Formula; Symmetry; Case; Functional; Calculated direct gap Eg,dir [eV]
ordered Hf0.25Zr0.75O2; C222, #21; -; DFT-PBE; 4.016
ordered Sn0.25Ge0.25Si0.5O2; P1, #1; under uniaxial strain of +0.75% in the [001] direction; HSE06@PBE; 5.365